DFT results

## MnVO4·H2O in C2/c
r²SCAN+U results
electron density of states mass: 2.1 m_e
effective density of conduction states at 300 K: 7.8e+19 per cm³
distance to the next conduction band of its spin: 0.80 eV
hole mass: 5.0 m_e
hole density of states mass: 5.2 m_e
effective density of valence states at 300 K: 3e+20 per cm³

## MnZn$_5$ in P4/mmm
DFT-r2SCAN results
site moments (Mn): 3.55 μB

## La$_3$AgGa in Cmcm
DFT-r2SCAN results
plasma frequency: 2.72 eV
rms Fermi velocity: 3.10 ×10⁵ m/s
resistivity times mean free path: 22.8 ×10⁻¹⁶ Ω m²
lowest plasma frequency: 1.70 eV
highest plasma frequency: 3.16 eV
resistivity times mean free path along best axis: 17.6 ×10⁻¹⁶ Ω m²

## InTeF in P2$_1$/m
r²SCAN+rVV10 shifted to the HSE06 gap results
refractive index at 589 nm (at 11° from a): 2.41
refractive index at 589 nm (at 32° from c): 3.12
refractive index at 589 nm (along b): 3.38

## HfTaW$_4$ in F$\bar{4}$3m
DFT-r2SCAN results
states at Fermi level with spin-orbit coupling: 0.46 per eV per atom
cohesive energy with spin-orbit coupling: 7.39 eV/atom

## K$_4$Ba$_2$SnP$_4$ in Cc, 119Sn nuclear gamma resonance (NGR) spectrum
r²SCAN+rVV10 results
isomer shift against CaSnO3 or SnO2 (Sn): 1.51 mm/s
quadrupole splitting (Sn): 0.31 mm/s
field gradient Vzz (Sn): -3.45 ×10²¹ V/m²
field gradient's asymmetry (Sn): 0.76

## TlAc(PO$_4$)$_2$ in R$\bar{3}$
r²SCAN+SOC results
valence spin splitting: 0.00 meV
valence spin splitting coefficient α: 0.00 eV Å
conduction spin splitting: 0.00 meV
conduction spin splitting coefficient α: 0.00 eV Å

## VSbO$_2$Br in P2$_1$/m
r²SCAN+U shifted to the HSE06 gap results
onset of direct absorption at 1 per μm: 3.22 eV
calculated onset above band gap: 0.23 eV
onset of direct absorption at 10 per μm: 3.59 eV
direct absorption at 589 nm: 0.00 per μm
efficiency of an ideal solar cell 0.5 μm thick by direct absorption: 2.7 %